compound & symmetry & functional & density of states within about 0.4 eV of the Fermi level [states/eV per atom] & spin polarisation near the Fermi level [%] & largest spin moment on one atom [μB] \\
\hline
Co4 Fe1 & P-6m2 & HSE & 0.473 & -53.74 & 3.104 \\